With transition-state theory on r²SCAN+rVV10, we obtain for the reaction O-H* + HfCl4 → O-HfCl3* + HCl at a full inhibitor layer of acetic acid (bound by AcOH + OH* → C2H3O2* + H2O; 3.4 per nm²), less one molecule per cell, on amorphous WO3 with 4.1 OH per nm² (a model of tungsten's native oxide) (1.46 nm² cell, gas at 10 Pa) (remark: not checked against measurements; a structure isn't fully relaxed; one patch of a glass that a learned potential made; other bonds change too; with estimated vibrations) a lg(r_net / s⁻¹) per site, competing pathways excluded, T = 150 °C of 2.3, a lg(r_net / s⁻¹) per site, competing pathways excluded, T = 250 °C of 3.9 and a lg(r_net / s⁻¹) per site, competing pathways excluded, T = 350 °C of 3.9.

Calculations on a-Ga₂O₃ with interstitial H (Fermi level at the conduction band minimum, against ½H2) with r²SCAN (remark: a learned potential made the glass; not checked against measurements) yield a standard deviation over samples of the formation energy at the most stable site, charge +1 of 0.17 eV and a std. dev. over samples of E_form at the lowest-energy site (charge -1, hydride sites only at charge -1) of 0.25 eV.

With G0W0@r²SCAN + r²SCAN relaxation energies, we obtain for the Rh_Hf defect in m-hafnia (remark: less sure for a partly filled d or f shell; the host's gap may be too narrow; not converged with the cell's size; not checked against measurements) a trap level Et − Ev (0/1−) of 2.02 eV and a trap level Et − Ev (1−/3−) of 4.35 eV.

With r²SCAN+rVV10, we obtain for the reaction O-H* + WF6 → O-WF5* + HF at a full inhibitor layer of aniline (bound by aniline + OH* → C6H6N* + H2O; 4.5 per nm²) on a-Al₂O₃ with a surface OH coverage of 7.2 per nm² (1.11 nm² cell) (remark: an unconfirmed saddle; one patch of a glass that a learned potential made; the slab has a lower form) a partial charge of the reacting O atom at the transition state from Bader analysis of -1.53 e, a partial charge of the reacting H atom at the transition state from Bader analysis of 0.68 e, a partial charge of the reacting W atom at the transition state from Bader analysis of 3.04 e and a partial charge of the reacting F atom at the transition state from Bader analysis of -0.76 e.

Calculations on a single In adatom on the Ru(0001) surface with r²SCAN+rVV10 (remark: the program warned about an electronic state) yield a shortest distance to an Ru atom at the transition state of the lowest-barrier hop of 2.68 Å, a height above the topmost atom of the clean surface at the saddle point of the lowest-barrier hop of 2.28 Å, a net Bader charge at the saddle point of the lowest-energy hopping path of 0.38 e and an adatom spin moment magnitude (Hirshfeld) at the lowest-barrier hopping saddle point of 0.00 Bohr magnetons.

Calculations on thermal ALD of Mo on Mo(321) from MoCl5, then B2H6 (doses: 10 Pa for 2 s then 100 Pa for 10 s, with 5 s purges) with a mean-field microkinetic model on optB88-vdW//rev-vdW-DF2 (worse than guessing on published processes) (remark: this model missed its lab check; every site acts as a step edge in the model; saturation is unsure, as dense layers rebuild the surface; no growth of Mo; that may be false, as this functional puts deposition too far uphill) yield a net Mo GPC at 100 °C of 0.00 atoms/nm² and a net Mo GPC at 200 °C of 0.051 atoms/nm².

Calculations on F on O's site in amorphous InGaZnO4 (cooled at 270 K/ps) (at an O site originally bonded to Ga at 1.87 Å, Zn at 2.03 Å, Zn at 2.05 Å, In at 2.26 Å, Fermi level at the conduction band minimum, against ½F2 and ½O2) with r²SCAN (remark: a learned potential made the glass; not checked against measurements; one site in one model; includes a lasting rearrangement of the glass) yield a formation energy of the defect in the +1 charge state of -1.06 eV.

With PBE0-D3(BJ)/SMD//B3LYP-D4 with no outer waters, we obtain for the aqueous equilibrium [Ti(H2O)7]⁴⁺ + F⁻ ⇌ [TiF(H2O)5]³⁺ + 2 H2O (remark: the same calculation in ωB97M-V/SMD missed its lab check; the method's mean absolute error on like measurements is 8.8 log units) a lg K for complex formation at 25 °C of 37.5.

With r²SCAN+rVV10, we obtain for magnesium-doped HfO₂ in the polar Pca2_1 phase, Mg on 6.25% of cation sites with compensating V_O on 3.12% of O sites ((001) film at +2% biaxial strain, one quasi-random Hf30Mg2O62 cell) (remark: not checked against measurements) a unit-cell edge length a of 5.308 Å, a b lattice parameter of 5.124 Å and a cell length c of 5.003 Å.

With r²SCAN on r²SCAN+rVV10 geometries, we obtain for one H2O molecule in HfAl₂O₅ (amorphous) (at one cell's lowest site, centred 2.1 Å from the nearest atom of the undisturbed glass, closest contact H to O 1.38 Å) (remark: not checked against measurements; a learned potential made the glass; bonds of the glass change; for the intact gas, which may also react with the glass) a solution energy E_sol (gas-phase reference, negative = bound) of -0.19 eV.

With r²SCAN+rVV10, we obtain for CoCp2 adsorbed on Si(100)-(2×1), with one OH and one H on each dimer, and every OH on the same side of the row (coverage 0.85 per nm², intact) (remark: the gap nearly closes, so it's sensitive to the cell and method) a Bader charge on the adsorbate (net, positive for electron loss) of 0.07 e, an adsorption-induced change in vacuum level, ΔE_vac of -0.39 eV and an unsigned net spin moment of the adsorbate by Hirshfeld population analysis of 0.92 Bohr magnetons.

Calculations on HfCl4 adsorbed on a full inhibitor layer of butanethiol (bound by BuSH → C4H9* + S* + ½ H2; 2.7 per nm²) on bare W(110) (1.48 nm² cell) with r²SCAN+rVV10 (remark: not checked against measurements) yield a molecular adsorption energy (negative if bound) of -0.60 eV.